DFT results

Task: estimate the HSE06+D3 result for AlAsGeSe [P3m1].
Answer: calculated smallest direct gap 1.801 eV

Q: What does DSH give for MgCd₂Te₃ [Cmc2₁] (uniaxial strain ∥ [001]: -2.25%)?
A: The calculated smallest direct gap is 2.597 eV.

Task: estimate the DD-PBE0 result for Al₆N₅P [P31m] (-1.2% biaxial strain parallel to (0001)).
Answer: calculated band gap 4.67 eV

Q: What does PBEsol give for Cs2YbCl4 [I4/mmm] (+0.75% biaxial strain in the (001) plane)?
A: The lattice constant c is 16.94 Å, the density is 4.042 g/cm³, the mean distance to the nearest neighbour is 2.867 Å and the strain normal to the (001) plane is -0.352 %.

Task: estimate the r²SCAN result for KSbTe₂ [R3m].
Answer: calculated band gap 0.84 eV

Q: What does r²SCAN give for MgYCu₂Si₂ [P3̄m1] (keeping the MgYPt₂Si₂ lattice)?
A: The mean distance to the nearest neighbour is 2.601 Å and the mean distance from the Cu site to its 3 nearest neighbours is 2.451 Å.

Q: What does r²SCAN give for K₂Sb₂STe₂Se [P1]?
A: The density is 3.884 g/cm³, the mean distance to the nearest neighbour is 2.790 Å, the lattice constant a is 6.630 Å, the lattice constant b is 6.769 Å, the lattice constant c is 7.428 Å and the mean distance from the K site to its 5 nearest neighbours is 3.403 Å.

Task: estimate the OFR2 result for PbSn₂S₂Se [Cmc2₁].
Answer: hole mass (harmonic mean over directions) 0.430 m_e